Cr1 La1 O8 P2 (No. 147), Ge on the P site, 1 in every 6 substituted by r²SCAN+rVV10 -> energy of substitution 4.72 eV